Calculated properties

Au2Ag [I4/mmm]
functional: linear response in r2SCAN
electron-phonon mass enhancement parameter λ at the r2SCAN level: 0.20